DFT results

Y3RuO6 (R-3), at 600 K / r2SCAN / frequency at 50% cumulative lattice thermal conductivity for 100 nm grains: 77 cm⁻¹ / frequency at 90% cumulative lattice thermal conductivity for 100 nm grains: 203 cm⁻¹